SG4 run on BiSbSe₃ (Pmn2₁), nanosheet, 3L finished: electron effective mass = 0.23 electron masses
PET-MAD-S 1.6 (machine-learned potential) run on SnCu₄Ag (F4̄3m), neutral vacancy on the Cu sublattice, 24-atom supercell, referenced to the pure elements finished: formation energy = 0.8 eV
MS-B86bl run on SnPb₄SSe₄ (I4/m), (110) facet, slab thickness = 13.5 Å finished: calculated band gap = 1.0 eV
AM05 run on antiperovskite SnBa₃O (Pm3̄m), Br substitutional on O, 1 in every 8 substituted (remark: doubtful) finished: net spin moment of the cell = 0.463 μB, largest spin moment on one atom = 0.006 μB